Calculated properties

formula & symmetry & functional & average DOS within approximately ±0.2 eV of the Fermi level [states/eV per atom] \\
\hline
tetragonal PbCd4SeTe4 & I4/mmm, no. 139 & LDA (VWN) & 0.378 \\
hexagonal YHfN & P-6m2, no. 187 & rMS-RPBEl & 0.405 \\